Simulation summary

Within r2SCAN+rVV10, the reaction H(surface) + HCl(g) → Cl(surface) + H2(g) on Ge(100)(2×1)-H (one H atop each dimer atom) with 4.7 Cl per nm² substituted for H (1.28 nm² surface cell) (remark: this method missed its lab check on metals) is found to have a ΔE$_r$ averaged over coverage from 0 to this value of -0.64 eV and a mean reaction energy between 3.1 nm⁻² and this coverage of -0.57 eV. Vacancy-assisted Os migration in IrAl in Pm$\bar{3}$m, #221 (replacing iridium, with an iridium-site vacancy as its partner) was studied in r2SCAN (remark: not checked against measurements; the ideal crystal is unstable in this method), where its impurity–vacancy binding energy (positive if attractive) equals -0.10 eV. Hf(N(CH$_3$)$_2$)4(g) + CH$_3$(g) → Hf(CH$_3$NCH$_2$)(N(CH$_3$)$_2$)3(g) + CH$_4$(g) was studied in transition-state theory with Eckart tunneling on ωB97M-V//ωB97X-D3(BJ) (remark: not checked against measurements), where its log10 k$_{HPL}$ at 100 °C (k in cm³/molecule/s) equals -17.1, its log10 k$_{HPL}$ at 200 °C (k in cm³/molecule/s) equals -16.2, its log10 k$_{HPL}$ at 300 °C (k in cm³/molecule/s) equals -15.6 and its log10 k$_{HPL}$ at 400 °C (k in cm³/molecule/s) equals -15.2. Within r2SCAN, iridium interstitial in amorphous GeSe$_2$ (in the 0 charge state, mean over the most stable site of each cell) (remark: not checked against measurements; a learned potential made the glass; the guest binds to a flaw of the glass in some cells) is found to have a solution energy with respect to elemental bulk Ir of -0.51 eV and a solution energy relative to a free iridium atom of -7.61 eV. Within optB88-vdW//rev-vdW-DF2, *CH$_3$OH → *CH$_3$O + *H on Rh(211) predosed with chlorine to 5.6 atoms nm⁻² (surface cell area 1.07 nm²) (remark: not checked against measurements) is found to have a reaction energy with each species adsorbed separately of 0.39 eV. Within HSE06, a V_O–F pair near the Al$_2$O$_3$/GaN(0001) heterointerface (2.7 Å into amorphous Al$_2$O$_3$ from interface 1 (Ga face, (0001), of GaN)) (remark: one site in one model; includes a wider rearrangement of the stack; a lower structure may be missing; not checked against measurements) is found to have a binding energy of F referenced to interstitial F (5.2 Å into the amorphous Al$_2$O$_3$), Fermi energy at the VBM of GaN, positive = bound of 0.24 eV, a F binding energy (positive if bound) relative to interstitial F 5.2 Å into amorphous Al$_2$O$_3$, Fermi level at mid-gap of GaN of 0.24 eV and an E$_b$ (>0 bound) vs. interstitial F at 5.2 Å in a-Al$_2$O$_3$, E$_F$ = E$_{CBM}$(GaN) of 0.24 eV. Within DD-r2SCAN, a defect pair of substitutional Sn on the Si site and a F interstitial (Sn$_{Si}$–F$_{i}$) in alpha-quartz SiO$_2$ (ground-state structure at each charge state q) (remark: the supercell may bias an open shell's anisotropy; not checked against measurements) is found to have a biaxial strain coefficient of the formation energy, (001) plane, tensile strain positive, charge state q = 0 of -179 meV/%, a strain derivative of the defect formation energy for uniaxial stress along [100] (tensile strain positive), charge state 0, minimum over defect orientations of -112 meV/% and a rate of change of the formation energy with uniaxial-stress tensile strain along [100], q = 0, highest value over orientations of -47 meV/%. Mo on Zr's site in PbZrO3 in Pbam was studied in HSE06, where its d$_{NN}$(Mo–O) at q = -1 equals 2.10 angstrom, its displacement of Mo from the lattice site in charge state -1 equals 0.07 angstrom, its d$_{NN}$(Mo–O) at q = -3 equals 2.07 angstrom and its displacement of Mo from the lattice site in charge state -3 equals 0.08 angstrom. Within HSE06, C on Si's site near the interface of nitrided SiO2 on the polar faces of 4H-SiC (0.9 Å into the amorphous SiO2 from interface 2, the C face, (000-1), of 4H-SiC against nitrided SiO2, at a site bonded to 1 C + 3 O) (remark: one site in one model; includes a wider rearrangement of the stack; its depth differs with its charge; this method missed its lab check) is found to have an effective correlation energy U for defect charge q = 0 of 5.02 eV and an effective correlation energy U for defect charge q = -1 of -2.01 eV. Within LAK on r2SCAN geometries, an O atom (neighbours Zn at 1.92 Å (which has 4 O), Zn at 1.93 Å (4 O), Zn at 2.00 Å (4 O), Zn at 2.03 Å (3 O); 6.33 Å from the defect) at an O vacancy holding one H (charge 0; as H on metal; the missing O was bonded to 2 Ga and 1 Zn; nearest metals Ga at 1.9 Å, Ga at 2.1 Å, Zn at 2.5 Å, Zn at 2.8 Å and Zn at 2.8 Å) in amorphous Ga-Zn oxide (Ga:Zn = 1:5) (remark: not checked against measurements; a learned potential made the glass; it may ionize in a larger cell; this form is never the stable one in HSE06) is found to have a ¹⁷O isotropic hyperfine coupling constant of -72.0 MHz, an oxygen-17 principal hyperfine parameter A of smallest magnitude of -63.9 MHz, a ¹⁷O hyperfine tensor eigenvalue of second-largest magnitude of -64.1 MHz and a principal ¹⁷O hyperfine coupling constant of largest magnitude of -88.0 MHz. Janus monolayer PbGeSe$_2$ of SnS type with Ge–Se in the top sublayer and Pb–Se in the bottom sublayer (coherent switching, fixed cell) was studied in r2SCAN (remark: not checked against measurements), where its ferroelectric switching barrier equals 194.05 meV per 4-atom cell. Within LAK with a full core hole on r2SCAN geometries, the O atom (of those within 4 Å) whose 1s level changes most at an O vacancy (charge 0) in amorphous oxide with a metal composition of In:Ga:Zn = 1:3:2 (remark: such values missed their lab check; a learned potential made the glass; some sites include a lasting rearrangement of the glass) is found to have an arithmetic mean of the oxygen K-edge onsets of the 4 sites with bonds to 1 indium, 2 gallium and 1 zinc atoms (defined at 0.25 Mb, 1 eV spectral broadening, energy axis calibrated with the measured ZnO peak) of 532.17 eV, an arithmetic mean of the oxygen K-edge onsets of the 3 sites with bonds to 1 indium, 1 gallium and 1 zinc atoms (defined at 0.25 Mb, 1 eV spectral broadening, energy axis calibrated with the measured ZnO peak) of 531.92 eV, a centre of gravity of the oxygen K-edge absorption spectrum over 528–548 eV, with 1 eV broadening and calibration to the measured peak of ZnO, averaged across 32 sites of 538.64 eV, a centroid energy E$_c$ of the O K-edge X-ray absorption spectrum (integration window 528–548 eV, 1 eV broadening, measured ZnO peak as energy calibrant, smallest value for 32 sites) of 538.25 eV and a normalized first moment of the O K-edge XAS over 528–548 eV (1 eV broadening, energy axis aligned to the experimental ZnO peak, highest of 32 sites) of 539.14 eV. Within B3LYP-D4/C-PCM, the first transition state in the aqueous cleavage of the Si-Cl bond of Si(SiH3)3-Cl (a cluster model of silicon after a halogen's etch) by HF (3 further explicit waters, etchant at 1 mol/L, associative path; at this point: Si-F forms and H transfer) is found to have a length of the Si–Cl bond to the leaving group of 2.197 angstrom, a magnitude of the imaginary vibrational frequency of 112 cm-1, a length of the partially formed Si-F bond of 2.443 angstrom and an angle between the forming bond and the leaving-group bond of 177 deg. Ge-Ge bond cleavage by HF in the germanium cluster model Ge(OH)F$_2$-GeH$_3$ in water (3 additional explicit water molecules, 1 M etchant, associative pathway, not the lowest path found) was studied in ωB97M-V/SMD//B3LYP-D4 (remark: this method missed its lab check; ωB97M-V's barriers for Ge and SiGe are far above those from measured etch rates), where its overall free-energy barrier ΔG‡ (25 °C, largest climb from the reactants or any earlier minimum) equals 205.7 kJ mol⁻¹. An O atom (bonded to 2 In and 2 Zn; 3.47 Å from the defect) at an O vacancy holding one H (charge -1; as H on metal; the missing O was bonded to 2 In and 2 Zn; nearest metals Zn at 1.7 Å, Zn at 2.0 Å, In at 2.3 Å, In at 2.4 Å and Ga at 3.5 Å) in amorphous In-Ga-Zn oxide (In:Ga:Zn = 5:1:3) was studied in LAK on r2SCAN geometries (remark: such values missed their lab check; a learned potential made the glass; it may ionize in a larger cell; metals trap two of the electrons, and in HSE06 such forms are almost never as stable as charge +1), where its oxygen-17 quadrupolar coupling C_Q equals 2.37 MHz. Within r2SCAN, NiSi$_2$ in Fm$\bar{3}$m, #225 (C1 (fluorite) structure, fully relaxed tensile deformation in the [111] direction) (remark: this method missed its lab check; in r2SCAN an instability sets in before the peak) is found to have a tensile σ$_{ideal}$ (first true-stress peak) of 26.9 GPa and an ideal strength normalized by Young's modulus of 0.106. Within LAK + Landauer transport, Si substituting for Al at the Σ5 (310)[001] symmetric tilt grain boundary in θ-CuAl2 (1.1 solutes per nm² of boundary) (remark: the same calculation in r2SCAN missed its lab check on pure metals' clean boundaries; may include another fault beside the boundary; may not be converged) is found to have an impurity-induced excess boundary resistance (resistance × area) of 0.035 fΩ m², a Sharvin-corrected specific resistance of 0.559 fΩ m², an average electron reflection coefficient of 33.7 % and a Landauer conductance per unit area of 0.6033 ×10¹⁵ S/m². The etch step (*NH)(*O)Si(OH)2 + H2O(g) + H2O(g) → (*NH)Si(OH)3 + *OH + H2O(g) (H2O breaking the Si-O back bond, with a second H2O as the proton's relay; once the site has reacted with 1 H2O) on a-Si$_2$N$_2$O with coverages of 1.7 nm⁻² for NH$_2$, 3.4 nm⁻² for OH and 3.4 nm⁻² for NH (four-coordinate Si site, Si-O = 1.62/1.63/1.66 Å and Si-N = 1.71 Å in the initial state, 1.66 Å bond dissociates, 1.18 nm² periodic cell) was studied in HSE06-D3(BJ)//r2SCAN+rVV10 (remark: r2SCAN+rVV10 missed its lab check on barriers; a higher saddle may lie on the way; its edge-sharing tetrahedra may be unusually reactive; one patch of a glass that a learned potential made; one site of one small amorphous model; the saddle covers only a later part of the step; the surface is metastable, as it has a lower form), where its reaction barrier measured from the adsorbed initial state equals 2.46 eV and its transition-state energy minus the sum of the isolated reactant energies equals 0.95 eV. Within rev-vdW-DF2 on r2SCAN+rVV10 geometries, one Ne atom in LaAlO$_3$ with an amorphous structure (at one cell's bottleneck, in a ring of 1 Al, 3 La and 4 O atoms, centred 1.68 Å from the nearest atom of the undisturbed glass, closest contact Ne to O 2.40 Å) (remark: not checked against measurements; a learned potential made the glass; bonds of the glass change; a structure isn't fully relaxed; a lower site may be missing) is found to have a percolation barrier for diffusion through the glass, measured from the deepest site of 1.22 eV. Within HSE06, monoclinic (P21/c) ZrO2 with La on 12.5% of the cation sites and Mo on 6.25% of the cation sites (stress-free, one quasi-random Zr26La4Mo2O64 cell) (remark: the monoclinic phase is strongly distorted) is found to have a mean static k value at fixed strain of 28.0, a smallest principal component of the clamped static dielectric tensor of 19.5, a middle principal static relative permittivity at fixed strain of 31.8 and a largest principal static relative permittivity ε^S of 32.8. Within HSE06 ΔSCF, an added P atom (bonded to 2 O at 1.61 to 1.62 Å and 1 Si at 2.34 Å; 1.5 Å into the amorphous SiO2 from the interface) at a Si dangling bond (backed by two O and one Si) with P in place of the Si (charge 0; 1.5 Å into the amorphous SiO2 from the interface) in a stack of SiO$_2$ on (110) silicon (remark: atoms' shifts narrowly missed their lab check; one small model of the interface) is found to have a Si-VBM-referenced P 2p3/2 binding energy E$_b$ with single-line calibration to experiment of 130.93 eV. The reaction N-H* + N-Al(NH2)2* → (N)2Al(NH2)* + NH3 (condensation; following N-H* + AlMe3 → N-AlMe2* + CH4 and then N-AlMe2* + NH3 → N-AlMe(NH2)* + CH4 and then N-AlMe(NH2)* + NH3 → N-Al(NH2)2* + CH4; the grafted Al is bonded to one N and two NH2 of the surface) on β-Si$_3$N$_4$(0001) with NH$_2$ at 6.0 × 10¹⁴ cm⁻² and NH at 6.0 × 10¹⁴ cm⁻² (1.50 nm² supercell) was studied in RPBE//r2SCAN+rVV10 (remark: not checked against measurements; the path ends above the lowest product, and the step's own rise may be far lower), where its overall barrier E$_b$ (biggest climb from any state to a downstream state, up to and including desorption) equals 0.65 eV. Within RPBE//rev-vdW-DF2, (CH₃)₂NNH₂* → N(CH₃)₂* + NH₂* on ruthenium(0001) with a preadsorbed cymene layer of 0.6 molecules per nm² (1.59 nm² cell, cymene: p-cymene) is found to have an E$_{TS}$ − E$_{IS}$, with the adsorbed reactant as initial state of 0.27 eV. The etch step (*Si)3SiBr + HCl(g) → (*Si)2SiBrCl + *SiH (HCl breaking the Si-Si back bond) on Si(111), with one Br on each top Si atom (1.15 nm² cell) was studied in HSE06-D3(BJ)//r2SCAN+rVV10 (remark: not checked against measurements), where its energy of adsorption before reaction (negative = favourable) equals -0.19 eV and its energy of reaction (infinitely separated reactants to product) equals 1.93 eV.